DFT-r2SCAN run on Mn3Fe2Si3(10-11) (P6_3/mcm, hexagonal), terminated by Mn over FeSi finished: sphere-integrated magnetic moment of the topmost manganese atoms = 3.83 Bohr magnetons, sphere-integrated magnetic moment of the topmost iron atoms = 2.48 Bohr magnetons
DFT-r2SCAN run on TaMnP(1 1 2) (Pnma, orthorhombic), terminated by MnP2 over Ta finished: sphere-integrated magnetic moment of the topmost manganese atoms = 3.05 Bohr magnetons
DFT-r2SCAN run on Y5Co5Ga(0 0 1) (Cmcm, orthorhombic), terminated by half a layer of Ga over Co finished: sphere-integrated magnetic moment of the topmost cobalt atoms = 1.55 Bohr magnetons
DFT-r2SCAN run on Gd2IrO6 (P212121), (010) surface, ending in Gd over O finished: sphere-integrated magnetic moment of the topmost gadolinium atoms = 6.76 Bohr magnetons, sphere-integrated magnetic moment of the topmost iridium atoms = 1.07 Bohr magnetons
DFT-r2SCAN run on V4SiSe4S4(1 1 0) (F-43m, cubic), terminated by half a layer of Se2S2 over V, V2SiSe2S2, V and Se2S2 finished: sphere-integrated magnetic moment of the topmost vanadium atoms = 0.96 Bohr magnetons
DFT-r2SCAN run on NaGdO2(1 0 1) (I4_1/amd, tetragonal), terminated by Na over O finished: sphere-integrated magnetic moment of the topmost gadolinium atoms = 6.79 Bohr magnetons
DFT-r2SCAN run on VCoP(1 0 0) (Pnma, orthorhombic), terminated by V over Co finished: sphere-integrated magnetic moment of the topmost vanadium atoms = 1.87 Bohr magnetons
r²SCAN+U run on SrCoF5 (C2/c), (100) surface, ending in F over F and SrCoF finished: sphere-integrated magnetic moment of the topmost cobalt atoms = 3.01 Bohr magnetons